Simulation summary

Crystal & Symmetry & System & Theory & Remark & Result \\
\hline
a-InGaZnO (In:Ga:Zn = 3:2:1) & - & In atom (with a share of the trapped electrons; neighbours O at 2.17, 2.19, 2.19 and 2.36 Å; nearest metal In at 2.88 Å; 2.01 Å from the defect) at an O vacancy holding one H (charge -1; as H on metal; the missing O was bonded to 3 In; nearest metals In at 1.9 Å, In at 2.0 Å, In at 2.4 Å, In at 3.0 Å and Ga at 3.5 Å) & LAK on r²SCAN geometries & such values missed their lab check, which had only other elements; a learned potential made the glass; metals trap two of the electrons, and in HSE06 such forms are almost never as stable as charge +1 & quadrupole coupling C_Q of ¹¹⁵In -250 MHz; field-gradient asymmetry η 0.67 \\
bare iridium (111) substrate & - & band of the antisymmetric deformation of CH3 bonded to Ga (mixed with the antisymmetric deformation of CH3 bonded to Ir; 4 modes per cell) at the reacting site after the step GaMe3 → GaMe2* + Me*, 1.0 nm² cell & r²SCAN+rVV10 & such values missed their lab check in r2SCAN+rVV10; the product may have lower forms & harmonic wavenumber (intensity-weighted mean) 1417 cm-1; harmonic wavenumber with D in place of H 1027 cm-1 \\
diffusion of the interstitial O along the coincidence interface of RuAl(110) with O-terminated α-quartz SiO2(0001) & - & matched at 10:6 surface cells, rotated by 0°, SiO2 strained by 1.1% and -1% & RPBE & the same calculation in r2SCAN missed its lab check; an idealized interface; not relaxed in its magnetic state; the interface was relaxed in a higher electronic state & segregation energy from the same defect in bulk RuAl (negative if bound) -3.16 eV \\
the reaction (CH3)2NNH2* → CH3N(CH2)NH2* + H* on Mo(110) precovered with 2.7 CH2CHCH2 per nm² & - & 1.12 nm² cell & r²SCAN+rVV10//rev-vdW-DF2 & the same calculation in rev-vdW-DF2 missed its lab check on clean surfaces' barriers & activation barrier from the adsorbed reactant 0.39 eV; energy of the transition state less that on the clean surface, both relative to the gas 0.74 eV \\
the first intermediate in the aqueous cleavage of the Si-Sb bond of SiH2(OH)-SbH2 (a cluster model of antimony-doped silicon) by NH2O⁻ & - & 3 further explicit waters, etchant at 1 mol/L, associative path; at this point: adduct & B3LYP-D4/C-PCM & - & Si-Sb distance (bond to the leaving group) 3.061 Å \\
a-InGaZnO (In:Ga:Zn = 2:1:3) & - & O atom (bonded to 2 In and 2 Zn; 3.60 Å from the defect) at an O vacancy (charge +2; the missing O was bonded to 3 In and 1 Zn; nearest metals Zn at 2.1 Å, In at 2.2 Å, In at 2.4 Å, In at 2.6 Å and In at 3.5 Å) & DFT-r2SCAN & such values missed their lab check; a learned potential made the glass; includes a lasting rearrangement of the glass; the sign means little, as η is near 1 & quadrupole coupling C_Q of ¹⁷O -2.67 MHz; field-gradient asymmetry η 0.94 \\
ordered Hf$_{0.5}$Zr$_{0.5}$O$_{2}$ & No. 7 & Sc–H defect pair ($\mathrm{Sc_{Hf}}$–$\mathrm{H_{i}}$), polar orthorhombic phase, Hf and Zr in alternate (001) planes, charge -1, spin 1/2, about C1 symmetry, nucleus: Zr with 7 O at 2.05 to 2.25 Å, 3.54 Å from the atom with the most spin & r²SCAN on HSE06 geometries & this charge is never the stable one & net spin on the atom (in its Voronoi cell) 0.020 electrons \\
monoclinic HfO$_{2}$ & No. 14 & S–Ti defect pair ($\mathrm{S_{O}}$–$\mathrm{Ti_{Hf}}$), in its lowest form at each charge & DFT-HSE06 & not checked against measurements & relaxation volume (charge -2, Fermi level at the valence band top) 5.5 Å³; relaxation volume (charge -2, Fermi level at the conduction band bottom) 5.4 Å³ \\
Si-on-C substitution near the SiO$_{2}$/4H-SiC interface in polar-face model 3 & - & 5.8 Å into the 4H-SiC from interface 2, the C face, (000-1), of 4H-SiC against SiO2, at a site bonded to 4 Si & DFT-HSE06 & one site in one model & net spin moment (charge state +2) 0.00 μB; length of the Si atom's shortest bond, to Si (charge state +2) 2.162 Å; intrinsic atomic orbital (IAO) charge of the Si atom (charge state +2) 0.01 e \\
(101) surface of α-cristobalite SiO$_{2}$ with 4.9 Q³ silanols/nm² & - & band of the torsion of OH bonded to Si (mixed with the bend of OH bonded to Hf; the lower in wavenumber of 2 such; one mode per cell) at the reacting site after the step Hf-O-H* + GaMe3 → Hf-O-GaMe2* + CH4 (earlier: HfCl4 binds at O-H and loses Cl as HCl, then H2O replaces the grafted group's Cl with OH, releasing HCl (three times)), 1.6 nm² cell & DFT-PBEsol & such values missed their lab check in r2SCAN+rVV10; the product may have lower forms & harmonic wavenumber 853 cm-1 \\
gaseous Mn(SiH3)(CO)5 & - & name: pentacarbonyl(silyl)manganese & binary-encounter-Bethe (BEB) theory on G0W0 levels//ωB97X-D3(BJ) & not checked against measurements & total electron-impact ionization cross section at 70 eV 22.3 Å²; total electron-impact ionization cross section at 100 eV 22.6 Å²; total electron-impact ionization cross section at 200 eV 19.2 Å²; total electron-impact ionization cross section at 500 eV 12.0 Å²; total electron-impact ionization cross section at 1000 eV 7.44 Å² \\
single H substituting for one O in amorphous In–Sn oxide of composition In:Sn = 5:1 & - & charge -1, with H bonded to In at 1.79 Å, In at 1.97 Å, and 2.34 Å from the nearest O & DFT-r2SCAN & a learned potential made the glass; this method's wavenumbers just missed their lab check & highest harmonic wavenumber of H 1705 cm-1; Bader charge of H -0.43 e \\
reaction HCOOH* → HCO* + OH* on Ru(0001) precovered with 1.3 dmbd per nm² & - & 1.59 nm² cell, dmbd: 2,3-dimethylbutadiene & harmonic transition-state theory on optB88-vdW//rev-vdW-DF2 & the same calculation in rev-vdW-DF2 missed its lab check on clean surfaces' barriers & log10 of the forward rate constant in s⁻¹ (200 °C) 11.5; log10 of the forward rate constant in s⁻¹ (300 °C) 11.6; log10 of the forward rate constant in s⁻¹ (400 °C) 11.7 \\
Zn$_{2}$SnO$_{4}$ (P$_{4122}$) with substitutional Sb_Sn on 6.25% of Sn sites, 7.7×10²⁰ /cm³ & - & periodic array of neutral dopants, at the undoped r2SCAN lattice, no spin-orbit coupling & DFT-r2SCAN & the same calculation in HSE06 missed its lab check & calculated change in the band gap on doping (between the host-like band edges) -0.059 eV \\
amorphous In-Ga-O with In:Ga = 2:1 & - & O atom (bonded to 3 In and 1 Ga; 3.40 Å from the defect) at interstitial H (charge -1; as a hydroxyl; nearest metals In at 2.6 Å, In at 2.6 Å, In at 2.6 Å, Ga at 2.8 Å and In at 2.9 Å) & DFT-r2SCAN & such values missed their lab check; a learned potential made the glass; it may ionize in a larger cell; metals trap two of the electrons, and in HSE06 such forms are almost never as stable as charge +1 & quadrupole coupling C_Q of ¹⁷O -1.82 MHz; field-gradient asymmetry η 0.46 \\
interstitial H near the interface of amorphous HfO2 on monolayer MoS2 & - & 0.4 Å into the monolayer MoS2 from interface 2, bonded to 1 O at charge +1, bonded to 1 Hf at charge -1 & r²SCAN+rVV10 & one site in one model; the same calculation in HSE06 missed its lab check & effective correlation energy U (charge 0) -2.47 eV \\
reaction Rh(cod)(Cp)* → Rh(cyclo[CH$_{2}$CH$_{2}$CHCHCH$_{2}$CHCHCH])(Cp)* + H* on Rh(100) & - & cod: 1,5-cyclooctadiene & rev-vdW-DF2 & - & C-H distance in the transition state (breaking bond) 1.51 Å; magnitude of the transition state's imaginary frequency (rigid slab) 771 cm-1; net Bader charge on the adsorbate in the transition state 0.16 e; zero-point correction to the forward barrier -0.13 eV \\
SiHCl$_{2}$ adsorbed on (112)-oriented, Si-terminated tetragonal WSi$_{2}$ after prior adsorption of 14.5 O atoms/nm² & - & 1.24 nm² cell & rev-vdW-DF2 & the surface itself rearranges; the layer rearranges into a higher form than its reference, and a lower one may exist; an adsorbed state may be short-lived; the layer has a lower arrangement that the search missed; may include a further rebuilding of the surface & net Bader charge on the adsorbate -0.17 e; work function change on adsorption -0.07 eV; highest harmonic wavenumber of the adsorbate 2158 cm-1 \\
Si(100)-(2×1):F with one F on each dimer atom & - & etch step (*Si)2(*SiF)SiF + F(g) → (*Si)2SiF2 + *SiF• (F• breaking the Si-Si dimer bond), 1.18 nm² cell & r²SCAN+rVV10 & - & length of the new Si-F bond in the product 1.59 Å \\
beta-Ga$_{2}$O$_{3}$ & No. 12 & Ca–F defect pair ($\mathrm{Ca_{Ga}}$–$\mathrm{F_{O}}$), charge +1, spin 1/2, on the O site with 3 Ga at a mean 1.91 Å and the Ga site with 6 O at a mean 2.00 Å, about C1 symmetry, nucleus: O with 2 Ga at 1.90 to 2.07 Å and 1 Ca at 2.31 Å, with the most spin & DFT-HSE06 & - & net p spin on the atom (in its PAW sphere) 0.675 electrons \\
Pb2ZrTiO6 & R3m & Fe on Zr's site & r²SCAN with HSE06 band edges & such peaks were too low in GaN; this method missed its lab check on levels & emission peak if radiative (hole capture at charge -2) 1.95 eV \\
reaction H$_{2}$O + Si(OH)$_{3}$(CH$_{2}$SiF$_{3}$) → Si(OH)$_{3}$(CH$_{3}$) + SiF$_{3}$(OH) in aqueous solution & - & undissociated molecules at 1 mol/L in pure water, no explicit solvent & LC-ωPBE-D3(BJ)/SMD//B3LYP-D4 & checked against only a few measurements & Gibbs energy of reaction at 25 °C -77.4 kJ/mol \\
Ge vacancy near the interface of pseudomorphic Si on Si0.75Ge0.25(001) & - & 2.1 Å into the Si0.75Ge0.25 from interface 1, at a site bonded to 4 Si & TASK & one site in one model; a nearby site is lower; a lower state of another sort isn't counted; the same calculation in HSE06 missed its lab check & effective correlation energy U (charge +1) 0.12 eV; effective correlation energy U (charge 0) 0.57 eV; effective correlation energy U (charge -1) 0.08 eV \\
a single Na adatom on 4H-SiC(0001), with one H on each top Si atom & - & - & r²SCAN+rVV10 & may depend on the cell and k-mesh & distance to the nearest H atom (at its lowest site) 2.32 Å; height above the clean surface's outermost atom (at its lowest site) 1.48 Å; Bader charge (at its lowest site) 0.58 e; magnitude of its Hirshfeld spin moment (at its lowest site) 0.35 μB \\